First-principles data

Formula & System & Functional & Remark & Average defect-induced change in the initial-state O 1s binding energy of the same atoms [eV] \\
\hline
am-InGaZnO4 & 9 non-hydroxyl O atoms (those within 4 Å of the defect) at interstitial H (charge +1; as a hydroxyl; nearest metals Zn at 2.3 Å, Zn at 2.5 Å, In at 2.5 Å, In at 2.6 Å and In at 2.8 Å) & r²SCAN & not checked against measurements; a learned potential made the glass; without the cell's charged background, about 0.2 eV higher per unit of positive charge & 0.08 \\